Sc3Hf3MnSe2 [P-62m] by HSE06 -> calculated bandgap energy 0.00 eV
In5AlAs6 [P-1], neutral Al self-interstitial, 36-atom cell, from the pure elements by HSE06 (remark: doubtful: it includes the strain energy of another functional's geometry) -> formation energy -0.86 eV
Mg2LaZn2 [I4/mmm], (100) slab, 6.5 Å film by HSE06 (remark: doubtful: it includes the strain energy of another functional's geometry) -> surface energy per unit area 0.95 J m⁻²
Hf3Zr4TiN8 [Cm], neutral N monovacancy (site 8 of 8), 48-atom cell, from the pure elements by PBEsol -> formation energy 3.39 eV
Mg2SnSiP4 [I-4] by HSE06 -> electron effective mass 0.44 m_0
Ba2MgAu3Zn4 [P-4m2], neutral Ba self-interstitial, 30-atom cell, from the pure elements by PBEsol -> formation energy 2.06 eV
Fe5Ir7 [Cmmm] by HSE06 (remark: not the ground state) -> calculated bandgap energy 0.00 eV
Zr4IrRh2Co [Pm] by r2SCAN -> unit cell dimension a 5.268 angstrom, b-axis length 4.414 angstrom, c-axis length 6.084 angstrom, ρ_calc 9.648 g cm⁻³, mean nearest-neighbour (NN) spacing 2.600 angstrom, mean nearest-neighbour (NN) distance of rhodium for a coordination number of 11 2.869 angstrom
YV2Al4 [I4/mmm], (101) surface, 8.2 Å film by PBEsol -> DOS within ~0.2 eV of EF 0.937 states/eV per atom
Ti2RhNiSb2 [R3m], (11-20) slab, 6.3 Å film by HSE06 -> vacuum work function 4.10 eV
anatase-type TaNO, (100) slab, 7.8 Å film by r2SCAN -> surface energy per unit area 1.05 J m⁻²
Pb2ZrTiO6 [Cm], neutral Pb vacancy (5-fold site), 40-atom cell, from the pure elements by HSE06 -> formation energy 4.22 eV
MgHfNi4 [F-43m], neutral Hf-on-Mg antisite defect, 24-atom cell, from the pure elements by HSE06 (remark: doubtful: it includes the strain energy of another functional's geometry) -> formation energy -0.19 eV
BaCuAs [I4_1md], (110) slab, 4.7 Å film by HISS -> calculated bandgap energy 0.82 eV
Ga2Al3N2P3 [P1], neutral Ga monovacancy (next to 3 N and 1 P), 30-atom cell, from the pure elements by HSE06 (remark: doubtful: it includes the strain energy of another functional's geometry) -> formation energy 5.13 eV
Ca2Zn3Al [P63/mmc], (10-10) surface, 14.5 Å film by TM -> vacuum work function 2.88 eV